CuAgCdGeTe4 (space group I-4, #82) by r²SCAN-L => formation energy referenced to the I-42m phases of Cu2CdGeTe4 and Ag2CdGeTe4 -0.180 meV atom⁻¹